Computed values

## orthorhombic magnesium zinc oxide (MgZnO<sub>2</sub>) [No. 26], F atom occupying an O lattice site, ordered alloy, substitution at a 2a site surrounded by 2 magnesium and 2 zinc atoms on average 1.98 Å away, grown to best favour this substitution, with fluorine and oxygen chemical potentials of -4.43 and -3.28 eV referenced to the pure elements
r²SCAN with HSE06 band edges + a hydrogenic model with r²SCAN's band mass results
remark: the host itself is unstable; the chemical potentials are unsure; not checked against measurements
defect formation energy at the valence band maximum (q = 0): 1.57 eV

## rhombohedral YOF, As atom occupying an O lattice site, atoms exchanged with reservoirs of the pure elements
HSE06 results
remark: an unsure finite-size correction; not checked against measurements
defect formation energy at the valence band maximum (q = +7): -7.87 eV

## Te-I, Pd interstitial defect, at the chemical-potential limit giving the lowest formation energy, Δμ(Pd) = -1.04 eV (elemental reference)
r²SCAN+rVV10 with HSE06 band edges results
remark: an unsure finite-size correction; a lower state may be missing; not checked against measurements
defect formation energy at the valence band maximum (q = +2): 1.11 eV
defect formation energy at the valence band maximum (q = +1): 1.43 eV
defect formation energy at the valence band maximum (q = 0): 1.30 eV
ΔH<sub>f</sub> (E<sub>F</sub> = E<sub>VBM</sub> + E<sub>g</sub>/2): 1.30 eV

## cubic gallium aluminum arsenide (Ga<sub>7</sub>AlAs<sub>8</sub>) [No. 216], Ge atom occupying a Ga lattice site, ordered alloy, lattice site 4a, coordination shell As ×4 at avg. 2.46 Å, best-case growth for forming this defect, Δμ(Ge) = -0.05 eV, Δμ(Ga) = -0.83 eV w.r.t. the pure elements
r²SCAN with HSE06 band edges results
remark: not checked against measurements
defect formation energy at the valence band maximum (q = +1): -0.40 eV
defect formation energy at the valence band maximum (q = -1): 3.04 eV
ΔH<sub>f</sub> (E<sub>F</sub> = E<sub>VBM</sub> + E<sub>g</sub>/2): 0.35 eV

## cubic indium aluminum arsenide (In<sub>3</sub>AlAs<sub>4</sub>) [No. 215], Bi atom occupying an As lattice site, ordered alloy, under the most favorable growth conditions for the defect, Δμ_Bi = 0 eV and Δμ_As = -0.64 eV relative to the elemental phases
r²SCAN+rVV10 with HSE06 band edges results
remark: not checked against measurements
defect formation energy at the valence band maximum (q = 0): 0.50 eV
ΔH<sub>f</sub> (E<sub>F</sub> = E<sub>VBM</sub> + E<sub>g</sub>/2): 0.50 eV

## monoclinic ZrO2 [P21/c], interstitial W, in the growth that favours it most, with chemical potentials relative to the elements of 0 eV for W
r²SCAN with HSE06 band edges results
remark: a lower state may be missing; not checked against measurements
defect formation energy at the valence band maximum (q = -1): 11.26 eV
defect formation energy at the valence band maximum (q = -2): 16.02 eV

## clausthalite (PbSe), Li interstitial defect, at the chemical-potential limit giving the lowest formation energy, Δμ(Li) = -1.47 eV (elemental reference)
r²SCAN+rVV10 with HSE06 band edges results
remark: a lower state may be missing; not checked against measurements
defect formation energy at the valence band maximum (q = +1): 0.20 eV
ΔH<sub>f</sub> (E<sub>F</sub> = E<sub>VBM</sub> + E<sub>g</sub>/2): 0.56 eV

## wurtzite BeO [P63mc], Gd on Be's site, with the pure elements as reservoirs
HSE06 results
remark: the guest's 4f shell is frozen; not checked against measurements
defect formation energy at the valence band maximum (q = -3): 32.70 eV

## cubic magnesium cadmium telluride (Mg<sub>3</sub>CdTe<sub>4</sub>) [No. 215], N atom occupying a Te lattice site, ordered alloy, under the most favorable growth conditions for the defect, Δμ_N = -1.03 eV and Δμ_Te = -1.03 eV relative to the elemental phases
r²SCAN+rVV10 with HSE06 band edges results
remark: the defect may not keep this charge in a larger cell; not checked against measurements
defect formation energy at the valence band maximum (q = -2): 7.00 eV

## wurtzite CdSe [No. 186], Ba atom occupying a Cd lattice site, growth conditions chosen to minimise the dopant's formation energy, chemical potentials of -3.41 eV (Ba) and 0 eV (Cd) referenced to the elements
r²SCAN+rVV10 with HSE06 band edges results
remark: not converged with the cell's size; not checked against measurements
defect formation energy at the valence band maximum (q = 0): 1.30 eV

## ZrSiO4 [I41/amd], Ag on Si's site, in the growth that favours it most, with chemical potentials relative to the elements of 0 eV for Ag and -7.11 eV for Si
r²SCAN with HSE06 band edges results
remark: not converged with the cell's size; not checked against measurements
defect formation energy at the valence band maximum (q = +2): 3.26 eV
defect formation energy at the valence band maximum (q = +1): 4.58 eV
defect formation energy at the valence band maximum (q = 0): 5.74 eV
defect formation energy at the valence band maximum (q = -1): 7.51 eV
defect formation energy at the valence band maximum (q = -2): 10.58 eV
defect formation energy at the valence band maximum (q = -3): 14.71 eV

## rocksalt PbS, Mg interstitial defect, at the chemical-potential limit giving the lowest formation energy, Δμ(Mg) = -2.06 eV (elemental reference)
r²SCAN+rVV10 with HSE06 band edges results
remark: a lower state may be missing; not checked against measurements
defect formation energy at the valence band maximum (q = +2): 0.70 eV
ΔH<sub>f</sub> (E<sub>F</sub> = E<sub>VBM</sub> + E<sub>g</sub>/2): 1.51 eV